DFT results

Mg2Cu3SbO6 [R-3c], biaxial ε∥ = -0.8%, (10-10) plane | r2SCAN | perpendicular strain ε⊥ along the (10-10) normal 0.603 %
ordered HfS0.2Se1.8 [P3m1] | r2SCAN+D3(BJ) | bulk modulus K 35 GPa
Cd2ZnC10N4O8H14Cl4 [P-1] | LDA | formation energy per atom -0.82 eV/atom
Nb2P3 [C2/m] | r2SCAN | calculated bandgap energy 0.00 eV
Rb2GeBr4 [I4/mmm] | HSE06 | calculated bandgap energy 1.74 eV
BaSnHf2O6 [Fm-3m] | HSE06 | mass density 8.253 g cm⁻³ | mean distance to the closest neighbouring atom 2.245 Å | cell parameter a 8.294 Å | average distance from the Sn site to its 12 nearest neighbors 2.933 Å
KIn3Sb2Te2 [P-4m2] | r2SCAN | electron effective mass 0.08 m₀
CaAgSb [Pnma] | MVS | calculated bandgap energy 0.54 eV
CuTa2O6 [P4_2/mnm], -3% strain applied along the [110] axis | PET-OMat-S (machine-learned potential) | volume per atom 11.6 Å³ per atom
NpNi2Si2 [I4/mmm] | PET-OMat-S (machine-learned potential) | volume per atom 14.9 Å³ per atom
ordered Ba0.75Sr0.25CuO2 [Cm], biaxial ε∥ = +3%, (010) plane | MACE-MPA-0 (machine-learned potential) | volume per atom 17.1 Å³ per atom
ZnTiF6 [Fm-3m], under an applied pressure of 4 GPa | AM05 | volume per atom 14.2 Å³ per atom